First-principles data

Calculations on an O atom (neighbours Ga at 1.85 Å (which has 4 O), Ga at 2.08 Å (5 O), In at 2.12 Å (5 O); 2.16 Å from the defect) at an O vacancy (charge +2; the missing O was bonded to 1 In and 3 Ga; nearest metals In at 2.0 Å, Ga at 2.3 Å, Ga at 2.3 Å, Ga at 2.6 Å and Ga at 3.4 Å) in amorphous mixed oxide of indium, gallium and zinc in the atomic proportions 1:2:1 (convolved with a 1 eV broadening function, energies calibrated on the observed peak of ZnO) with r2SCAN with a full core hole (remark: such values missed their lab check; a learned potential made the glass; includes a lasting rearrangement of the glass) yield an oxygen K-edge XAS onset (0.25 Mb cross-section threshold) of 531.53 eV, an E_centroid (O K-edge XAS, 528–548 eV) of 538.44 eV, an oxygen K-edge absorption peak energy (1st of 3 peaks) of 534.3 eV, an E_peak (O K-edge XAS, 2nd of 3 peaks) of 537.6 eV and an O K-edge XANES peak position (peak 3 of 3) of 546.7 eV.

Calculations on mode I cleavage on (100) in ZrAl3 (zirconium trialuminide) (#139) (Strukturbericht D0₂₃, split between atomic layers 2.00 Å apart, each fracture surface with an outer layer of Zr and Al) with RPBE on rescaled r2SCAN geometries (remark: not checked against measurements) yield a relaxed work of separation W_sep in the 1×1 surface cell (both surfaces combined) of 3.08 J m-2, an unrelaxed cleavage energy (total for both faces) of 3.14 J m-2 and an ideal cleavage strength (rigid separation, estimated at the opening where the r2SCAN stress peaks) of 22.3 GPa.

Calculations on the reaction Ni(tmeda)Cl* + Al(C2H5)3Cl* → Ni(tmeda)(C2H5)Cl* + Al(C2H5)2Cl* on Al-terminated NiAl(100) (tmeda: tetramethylethylenediamine) with harmonic transition-state theory on rev-vdW-DF2 (remark: this method missed its lab check on barriers; a bond is so stretched that an adsorbate may be little more than its pieces; a pose with a barely broken bond is lower; close to its periodic image, so may depend on the cell's size; a much lower path may exist; only an estimate, as no saddle converged; further bonds break past the saddle) yield a log10 of the reverse rate constant in s⁻¹ at 300 °C, per site at unit coverages of 1.6.

With HSE, we obtain for an added N atom (bonded to 1 O at 1.50 Å, 1 Si at 1.74 Å and 1 In at 2.12 Å; 1.6 Å into the amorphous SiO2 from the interface) at an O vacancy with added N (charge +1; 1.6 Å into the amorphous SiO2 from the interface) in a stack of a-SiO2/a-InGaZnO4 stack (model 2) (remark: one small model of the interface) a ground-state IAO charge of N of -0.67 e.

With r2SCAN on r2SCAN+rVV10 geometries, we obtain for an O atom (in ClMoO2; bonded to Mo, and to Mo of the surface) of the adsorbed product of the step MoO2Cl2 → MoO2Cl* + Cl* on Mo(110)-(2×1) with 0.5 ML of O in threefold hollow sites (adsorption density 0.89 nm⁻²) (remark: the product may have lower forms) an O Bader charge (ground state) of -0.92 e, a q_Bader(O) with the core hole (hole charge included) of -0.66 e and a core-hole-induced increase in the adsorbate's Bader electron count (overestimates CT) of 0.85.

With r2SCAN+rVV10, we obtain for a short-circuited Ir(001)/KNbO3(001)/Ir(001) capacitor with a tetragonal P4mm film (16 cation planes thick, ending in NbO2 below and KO above, fcc Ir strained to fit the film, abrupt single-domain model, polarized toward the top interface, reached by spontaneous reversal from the opposite polarity, at the interface that the polarization points away from) (remark: not checked against measurements) a distance between the film's outermost cation plane and the first electrode plane of 2.11 Å, a first-layer buckling of the electrode of 0.01 Å, a Bader charge per unit area of the electrode half nearer the interface of 0.18 e/nm², a mean Bader charge on the outermost oxygen atoms of the film of -1.14 e and a greatest out-of-plane protrusion of the film's O atoms past its interfacial cation layer of 0.03 Å.

With LAK on r2SCAN geometries, we obtain for an In atom (neighbours O at 2.04, 2.06, 2.09 and 2.28 Å; nearest metal Zn at 3.19 Å; 1.94 Å from the defect) at an O vacancy with one H 2.3 Å away (charge 0; as H on metal; the missing O was bonded to 3 In; the metals nearest to the vacant site are In at 1.9 Å, In at 2.1 Å, In at 2.2 Å, In at 2.9 Å and In at 3.3 Å) in amorphous In-Zn oxide (In:Zn = 5:1) (remark: not checked against measurements; a learned potential made the glass; it may ionize in a larger cell; the isotropic part lacks core polarization; this form is never the stable one in HSE06) a ¹¹⁵In isotropic hyperfine coupling constant of 1184 MHz, a principal value of A(¹¹⁵In) with the smallest magnitude of 1129 MHz, a ¹¹⁵In hyperfine coupling tensor principal component (intermediate in magnitude) of 1134 MHz and a principal hyperfine parameter Aii of ¹¹⁵In (largest in magnitude) of 1290 MHz.

Calculations on an In atom (bonded to 6 O; 3.50 Å from the defect) at an O vacancy with one H 2.6 Å away (charge -1; as H on metal; the missing O was bonded to 2 In and 2 Zn; the metals nearest to the vacant site are Zn at 1.6 Å, In at 1.9 Å, In at 2.1 Å, Zn at 2.5 Å and Zn at 3.5 Å) in amorphous mixed oxide of indium, gallium and zinc in the atomic proportions 2:1:1 with r²SCAN (remark: such values missed their lab check, which had only other elements; a learned potential made the glass; metals trap two of the electrons, and in HSE06 such forms are almost never as stable as charge +1) yield a ¹¹⁵In quadrupolar coupling constant C_Q of 170 MHz and an electric field gradient asymmetry parameter of 0.55.

Calculations on the As_Ga–Cu_Ga complex in cubic gallium(III) arsenide (in the q = 0 charge state) with r²SCAN (remark: such values missed their lab check, which had only other elements; one k-point can split like atoms by about 0.3 eV) yield an initial-state Ga 2p BE shift vs. the perfect crystal (avg. of 2 atoms, 3.4 Å from defect center) of 0.00 eV, an initial-state Ga 2p BE shift vs. the perfect crystal (avg. of 2 atoms, 3.5 Å from defect center) of -0.03 eV, an initial-state Ga 2p BE shift vs. the perfect crystal (avg. of 2 atoms, 5.3 Å from defect center) of -0.24 eV and a Ga 2p XPS binding energy shift from the pristine host (initial-state approximation, one atom 5.9 Å away from the defect center) of -0.17 eV.

Calculations on Au on Si's site next to Ga on Si's site in diamond cubic Si (Fd-3m) (in its lowest form at each charge) with HSE (remark: the spin is unsure) yield a CTL (0/-1) referenced to the valence band edge, cell volume changed hydrostatically by -1.5% of 0.668 eV, a CTL (0/-1) referenced to the valence band edge, cell volume changed hydrostatically by +1.5% of 0.680 eV, an ε(0/-1) − E_VBM at -2% (001) biaxial strain, lowest-energy orientation of 0.451 eV, an ε(0/-1) − E_VBM at +2% (001) biaxial strain, lowest-energy orientation of 0.429 eV, a (0/-1) charge transition level above the VBM at -1% strain under uniaxial stress along [110], most favorable defect orientation of 0.576 eV and a (0/-1) charge transition level above the VBM at +1% strain under uniaxial stress along [110], most favorable defect orientation of 0.575 eV.

Calculations on Li_C in diamond (carbon) (charge -1, spin 1, about Cs symmetry, nucleus: C with 4 C at 1.53 to 1.55 Å, 2.38 Å from the atom with the most spin, mean of 2 alike) with HSE yield a smallest-magnitude principal value of the ¹³C hyperfine tensor of 11.0 MHz, a ¹³C hyperfine principal value A2 (intermediate in magnitude) of 11.2 MHz, an A(¹³C) principal value (largest in magnitude) of 18.0 MHz and a part of the ¹³C hyperfine constant a_iso due to core-electron spin polarization of -2.17 MHz.

With ωB97M-V/SMD//B3LYP-D4, we obtain for the SiH3-SiH3 silicon cluster model with its Si-Si bond oxidized by HO2⁻ in aqueous solution (explicit solvation by 2 extra waters, 1 molar etchant, oxidation in more than one elementary step) (remark: this method missed its lab check) a ΔE_elec of the reactant complex vs. separated reactants of -22.2 kJ/mol, an electronic energy ΔE of the first TS (formation of the silicon-oxygen bond) with the isolated reactants as zero of -24.4 kJ/mol, an intermediate (bond intact) ΔEel vs. infinitely separated reactants of -38.7 kJ/mol, an electronic energy of the second transition state relative to the separated reactants (Si-O forms, Si-Si breaks and O-O breaks) of 1.0 kJ/mol and an electronic energy of the post-reaction complex with respect to the separated reactants of -553.9 kJ/mol.

Calculations on the gas-phase ion-pair formation e⁻ + GaMe(OtBu) → Ga(OtBu)⁺ + CH3⁻ + e⁻ with CCSD(T)//ωB97X-D3(BJ) (remark: not checked against measurements) yield a thermochemical threshold at 0 K of 9.70 eV.

With HSE06 on r2SCAN geometries, we obtain for a Ga atom (bonded to 4 O; 3.65 Å from the defect) at an O vacancy holding one H (charge -1; as H on metal; the missing O was bonded to 1 Ga and 2 Zn; nearest metals Ga at 1.6 Å, Zn at 1.7 Å, Zn at 2.3 Å, Zn at 3.1 Å and Zn at 3.2 Å) in amorphous In-Ga-Zn oxide (In:Ga:Zn = 1:1:4) (remark: such values missed their lab check; a learned potential made the glass; metals trap two of the electrons, and in HSE06 such forms are almost never as stable as charge +1) a ⁷¹Ga QCC (C_Q) of -17.3 MHz.

Calculations on interstitial O near the interface of amorphous ZrO2 on amorphous Al2O3 (5.5 Å into the amorphous Al2O3 from interface 1, bonded to 2 Al + 1 O at charge 0, bonded to 4 Al at charge -2, Fermi level at the VBM of amorphous ZrO2, against O2 molecules) with r²SCAN (remark: one site in one model; includes a wider rearrangement of the stack; not checked against measurements) yield a ΔHf (q = -1) of 2.11 eV and a ΔHf (q = -2) of 3.27 eV.

Calculations on the N_O–N_O complex in B1 magnesia (charge +3, spin 1/2, about C2v symmetry, nucleus: O with 6 Mg at 2.09 to 2.12 Å, 2.83 Å from the atom with the most spin) with DD-PBE0 on HSE06 geometries yield an isotropic hyperfine parameter a for ¹⁷O of 0.79 MHz, an electron–nuclear dipolar coupling constant T for ¹⁷O (A∥ = A_iso + 2T) of 0.10 MHz, a ¹⁷O CQ of -0.41 MHz and a spin-up minus spin-down electron count in the atom's Voronoi cell of -0.001 electrons.

With r²SCAN, we obtain for Ga diffusion along the Σ7 (21-30)[0001] symmetric tilt grain boundary in hcp Ru (remark: this method missed its lab check) an E_segr vs the solute in its ground-state site in bulk Ru (<0 = bound) of -0.88 eV.

With r2SCAN on HSE06 geometries, we obtain for the Ge_Ga–N_O complex in monoclinic gallia (charge +1, spin 1/2, on the Ga site with 4 O at a mean 1.84 Å and the O site with 3 Ga at a mean 1.87 Å, about C1 symmetry, nucleus: Ge with 3 O at 1.76 to 1.77 Å and 1 N at 1.83 Å, part of the defect, 1.83 Å from the atom with the most spin) (remark: the isotropic part lacks core polarization) an isotropic component of the germanium-73 hyperfine tensor of 19.5 MHz and a ⁷³Ge dipolar hyperfine constant T (A∥ = a_iso + 2T) of 0.59 MHz.

With r2SCAN+rVV10//rev-vdW-DF2, we obtain for hydrogen adatom on Si-terminated Mo3Si(110) bearing 17.7 preadsorbed hydrogen atoms per square nanometre (supercell area of 1.35 nm²) (remark: the same calculation in rev-vdW-DF2 missed its lab check on clean surfaces; the layer rearranges into a higher form than its reference, and a lower one may exist; an adsorbed state may be short-lived; the search may have missed a lower arrangement of the layer) an E_form (ref. H2(g)) of -0.07 eV and an adsorption energy relative to that on the clean surface (positive = destabilized) of 0.08 eV.

Calculations on the reaction Cu(hfac)(cod)* → Cu(hfac)* + cod* on Al-terminated θ-CuAl2(001) precovered with 1.6 CH3CH(CH2)CH3 per nm² (1.83 nm² cell, cod: 1,5-cyclooctadiene, hfac: hexafluoroacetylacetonate) with r2SCAN+rVV10//rev-vdW-DF2 (remark: the same calculation in rev-vdW-DF2 missed its lab check on clean surfaces' barriers; the layer has a lower arrangement that the search missed; the saddle has no imaginary mode on a rigid slab; the surface itself rearranges; the layer rearranges into a lower form than its reference; further bonds break past the saddle) yield an apparent activation barrier, referenced to the gas-phase reactant of -2.39 eV.

Calculations on N on O's site near the interface of amorphous HfO2 on amorphous InGa3Zn2O8 (0.1 Å into the amorphous InGa3Zn2O8 from interface 1, at a site bonded to 2 Hf + 1 In) with HSE (remark: one site in one model; the glass itself may hold the carrier; includes a wider rearrangement of the stack; not converged with the cell's size; this method missed its lab check) yield a trap energy ET − EV for the +4/+3 transition, with respect to the a-HfO2 valence band of 1.90 eV and a CTL (+4/+3) depth below the a-HfO2 CBM of 3.65 eV.

With r2SCAN + T-matrix and Boltzmann transport, we obtain for Ru on Al's site in zinc-blende AlP (F-43m) (charge +1, no free-carrier scattering, 1e20 defects/cm³, 300 K, relaxation-time approximation) (remark: this method missed its lab check on dopants that give free carriers; the defect's scattering is probably a little low) a phonon frequency at 50% cumulative lattice thermal conductivity of 2.4 THz and a phonon mean free path at 50% cumulative thermal conductivity of 93 nm.

With rev-vdW-DF2, we obtain for the band of the wag of CH2 bonded to C and N (mixed with the umbrella of CH3 bonded to C; twist of CH2 bonded to C and N; one mode per cell) at the reacting site after the step O-H* + (O)2Hf(NEtMe)2* → (O)3Hf(NEtMe)* + HNEtMe (earlier: Hf(NEtMe)4 binds at O-H and loses NEtMe as HNEtMe, then the grafted group loses NEtMe as HNEtMe to another O-H) on amorphous SiO2 with 4.1 OH per nm² (1.5 nm² cell) (remark: not checked against measurements; one small patch, and a learned potential made the glass; the product may have lower forms) an infrared intensity per cell for polarization perpendicular to the surface of 13 km/mol.

Calculations on beryllium- and oxygen-doped cubic rocksalt Al0.75Sc0.25N (2.08% of cation sites and 2.08% of anion sites, respectively) (zero stress, one Al35Sc12BeN47O special quasirandom structure (SQS)) with HSE06 on r2SCAN+rVV10 geometries (remark: the same calculation in r2SCAN+rVV10 missed its lab check) yield an energy relative to the wurtzite phase of 169.2 meV per formula unit.